First-principles data

When Ba2Au2CS (P-6m2) (on the lattice of Ba2Ag2CS) is calculated with r2SCAN+rVV10, the calculated energy gap is 0.0 eV. We ran DFT-LDA on germanium disulfide-II and found that its calculated energy gap is 2.1 eV. When GeS2 (amorphous) is measured, the optical gap is 3.2 eV (298 K, approximate). When cubic Fe4N (tetrairon nitride) (Pm-3m) (without spin polarization) is calculated with PW91, the calculated energy gap is 0.0 eV. We ran PW91 on Na2CuInP2 (P-4m2) and found that its calculated energy gap is 0.0 eV.